| formula | space group | case | theory | result |
|---|---|---|---|---|
| Sc4NCl5 | #12 | - | r2SCAN | ħω_p (intraband, unscreened) 1.65 eV; minimum Drude plasma frequency over polarization directions 0.23 eV; energy of the lowest-lying plasmon 2.77 eV; width of the transparent window on the high-energy side of the plasmon 0.13 eV; solar absorptivity of the opaque material 60 %; visible light transmission (VLT) through a 10 nm film 49 % |
| Zr6NiZn5 | #71 | - | r2SCAN | V/N 18.1 A^3/atom |
| SrScPd2Al4 | Amm2 | - | r2SCAN | shear elastic modulus 37.3 GPa; Young's modulus of elasticity 95.5 GPa; Poisson's ratio 0.28; calculated density 4.87 g/cm^3; B 64.8 GPa; universal anisotropy 1.3 |
| FrFeF3 | #12 | - | r2SCAN+U | Fe–F nearest-neighbor distance 2.01 Å; Fr–F nearest-neighbor distance 3.18 Å |
| BaIn2O4 | Fd-3m | - | r2SCAN | Ba 5p electron count per atom (filled states) 5.8; barycentre of the filled part of the Ba 5p band referenced to the valence band edge E_v -9.95 eV; In 5s electron count per atom (filled states) 0.6; barycentre of the filled part of the In 5s band referenced to the valence band edge E_v -4.21 eV; In 5p electron count per atom (filled states) 0.8; barycentre of the filled part of the In 5p band referenced to the valence band edge E_v -2.40 eV |
| Sc3Os2Al | #123 | - | r2SCAN | Sc 3d electron count per atom (filled states) 1.9; occupied Sc 3d band center relative to the Fermi level -1.91 eV; Os 5d electron count per atom (filled states) 7.2; occupied Os 5d band center relative to the Fermi level -1.87 eV; Al 3p electron count per atom (filled states) 2.5; occupied Al 3p band center relative to the Fermi level -2.20 eV |
| LaMgPd4Sb2 | #166 | Sb-121 Mossbauer data | r2SCAN | antimony isomer shift referenced to InSb 1.85 mm/s; Sb quadrupole coupling constant 1.25 mm/s; main component V_zz of the EFG tensor at Sb -2.86 ×10²¹ V/m²; antimony electric field gradient (EFG) asymmetry parameter 0.00 |
| Tl3Y2AcTe6 | #12 | - | r2SCAN+rVV10 | E_form -1.26 eV/atom |
| Y2PdZn5 | #63 | - | r2SCAN | mean atoms-in-molecules (AIM) basin volume for Y 16.2 Å^3; mean atoms-in-molecules (AIM) basin volume for Pd 27.2 Å^3; mean atoms-in-molecules (AIM) basin volume for Zn 17.6 Å^3 |
| YB3O6 | Ibam | - | r2SCAN | shear elastic modulus 61.3 GPa; Young's modulus of elasticity 162 GPa; Poisson's ratio 0.32; calculated density 3.69 g/cm^3; B 147 GPa; universal anisotropy 2.0 |
| CaZnPb | #194 | - | r2SCAN | stiffness matrix element C11 107 GPa; stiffness matrix element C12 39.0 GPa; stiffness matrix element C13 19.4 GPa; stiffness matrix element C33 42.9 GPa; stiffness matrix element C44 25.0 GPa |
| BaVTe3 | #36 | - | r2SCAN+rVV10 | maximum ρλ over the transport axes 137 ×10⁻¹⁶ Ω m²; spin polarisation of the current 8 % |